Calculated properties

| compound | space group | method | average of the 9 shortest interatomic distances from the Gd site [Å] |
|---|---|---|---|
| GdC<sub>2</sub> | C2/m, No. 12 | DFT (PBEsol) | 2.632 |